A Te atom occupying a S lattice site (Te_S) (site 2 of 3) in S4SiSr2 (P21/m) (substituted fraction x = 1/16) was studied in DFT-PBEsol, where its energy of substitution equals 1.3 eV.
Within hybrid DFT (HSE06), GaIr4MgZn2 (P4/mmm) is found to have an electronic density of states near the Fermi level (within about 0.4 eV) of 0.284 states/eV per atom.